1. amorphous GaZnO_x (Ga/Zn = 1/5), O atom (bonded to 4 Zn; 2.88 Å from the defect) at an O vacancy holding two H (charge +2; as one H on metal and a hydroxyl; the missing O was bonded to 2 Ga and 1 Zn; nearest metals Ga at 1.7 Å, Zn at 2.0 Å, Ga at 2.9 Å, Zn at 3.0 Å and Ga at 3.3 Å): HSE06 on r²SCAN geometries (remark: such values missed their lab check; a learned potential made the glass) ¹⁷O quadrupole coupling C_Q (eQV_zz/h) 2.59 MHz